Calculated properties

YMn₂Ga₂ (space group I4/mmm, #139) was studied in PBEsol (remark: not the ground state), where its DOS within ~0.2 eV of E<sub>F</sub> equals 0.841 states/eV per atom, its degree of spin polarisation around E<sub>F</sub> equals -29.65 %, its polycrystalline shear modulus in the Voigt-Reuss-Hill approximation equals 41.20 GPa, its E<sub>Hill</sub> equals 108.5 GPa, its elastic constant C<sub>11</sub> equals 113.4 GPa and its elastic constant C<sub>12</sub> equals 93.13 GPa. Experimentally, Al2Cu (I4/mcm) has a band gap of 0 eV (Al2Cu type, a metal, no gap). khatyrkite (Al<sub>2</sub>Cu) was studied in HSE06, where its theoretical band gap equals 0.00 eV. Br<sub>2</sub>Cl<sub>4</sub>K<sub>2</sub>Mn (space group No. 139) (+1.2% biaxial strain in the (001) plane) was studied in DD-r²SCANH, where its total magnetic moment per atom equals 0.33 μB/atom. CuAl3P2Se2 (space group P-4m2) was studied in LAK, where its effective mass of electrons equals 0.43 m_0. Within vdW-DF2, ordered In<sub>0.25</sub>Ga<sub>0.75</sub>P<sub>0.5</sub>As<sub>0.5</sub> (space group No. 156) (at 4 GPa) is found to have a lowest q = 0 optical phonon frequency ν<sub>opt</sub> (minus sign if imaginary) of 40.47 cm-1. scandium hafnium indium carbide (Sc<sub>2</sub>HfInC) (space group No. 123) (+0.5% uniaxial strain along [110]) was studied in r2SCAN (remark: without LO-TO splitting), where its highest-frequency Γ mode without LO–TO splitting equals 543 cm-1. cesium barium antimonide (CsBaSb) (space group No. 129) was studied in PBEsol (remark: doubtful), where its total (electronic + ionic) dielectric constant equals 9.8. CuSSbSi (space group No. 160) was studied in WC, where its theoretical min. direct gap equals 0.855 eV. Within rev-vdW-DF2, potassium rhodium telluride (KRhTe<sub>2</sub>) (space group No. 164) is found to have an elastic constant C<sub>13</sub> of 24.80 GPa, an elastic constant C<sub>33</sub> of 57.29 GPa, an elastic constant C<sub>44</sub> of 22.94 GPa, a polycrystalline Poisson's ratio ν (Hill average) of 0.257, a longitudinal sound velocity v<sub>l</sub> (polycrystalline) of 3.638 km s⁻¹ and a v<sub>t</sub> (polycrystal) of 2.079 km s⁻¹. intermetallic AgZrZnSn (space group No. 47) (on the lattice of MgZrZnSn) was studied in r2SCAN, where its mean nearest-neighbour (NN) spacing equals 2.992 Å and its average distance from the Ag site to its 12 nearest neighbors equals 3.025 Å. AgAuGeSe<sub>4</sub>Zn (space group No. 82) was studied in r2SCAN, where its mass per unit volume equals 6.390 g/cm3, its mean nearest-neighbour (NN) spacing equals 2.461 Å, its lattice parameter a equals 5.964 Å, its c lattice constant equals 11.09 Å, its mean Ag–neighbor distance (4 nearest neighbors) equals 2.657 Å and its mean Au–neighbor distance (4 nearest neighbors) equals 2.600 Å. lithium zirconium selenide (LiZrSe<sub>2</sub>) (space group No. 164) was studied in TM, where its DOS within ~0.2 eV of E<sub>F</sub> equals 0.394 states/eV per atom and its Fermi velocity averaged over the Fermi surface equals 5.295 10⁵ m/s. intermetallic BaEu<sub>4</sub>Y (space group No. 123) was studied in PBEsol, where its V/N equals 38.9 Å³ per atom. thallium indium chloride (TlInCl<sub>3</sub>) (space group No. 146) was studied in PBEsol, where its total (electronic + ionic) dielectric constant equals 14.0. AgInSb (space group Ima2) was studied in PET-OMAD-S (machine-learned potential), where its polycrystalline shear modulus in the Voigt-Reuss-Hill approximation equals 15.26 GPa, its E<sub>Hill</sub> equals 42.60 GPa, its polycrystalline Poisson's ratio ν (Hill average) equals 0.396, its longitudinal sound velocity v<sub>l</sub> (polycrystalline) equals 3.232 km s⁻¹, its v<sub>t</sub> (polycrystal) equals 1.343 km s⁻¹ and its θ<sub>D</sub> from the mean sound velocity equals 160.2 K. Within rVV10, GaO<sub>2</sub>PS (space group No. 99) is found to have a V/N of 14.3 Å³ per atom.